When the Ca2MgIn6(11-20) surface [No. 164] (9.6 Å thick layer) is calculated with TM, the density of electronic states g(E) within roughly 0.2 eV on either side of the Fermi level is 0.568 states/eV per atom.
When the Ag2Cu(100) surface [No. 129] (9.9 Å thick layer) is calculated with HSE06, the density of electronic states g(E) within roughly 0.2 eV on either side of the Fermi level is 0.212 states/eV per atom.
We ran PBEsol on the Au5Zn4Ge(110) surface [No. 123] (6.8 Å thick layer) and found that its density of electronic states g(E) within roughly 0.2 eV on either side of the Fermi level is 0.383 states/eV per atom.
When the LaY4(10-11) surface [No. 166] (9.2 Å thick layer) is calculated with r2SCAN, the density of electronic states g(E) within roughly 0.2 eV on either side of the Fermi level is 1.888 states/eV per atom.